{"formula": "La- and Mo-codoped o-Hf0.5Zr0.5O2 (Pca2₁), La at 12.5% and Mo at 6.25% of the cation sublattice", "case": "stress-free, Hf13Zr13La4Mo2O64 SQS supercell, one configuration", "xc": "r²SCAN+rVV10", "effective coordination number of Mo": 4.8, "mean bond length of Mo [Å]": 1.879, "effective coordination number of O": 3.0, "mean bond length of O [Å]": 2.119}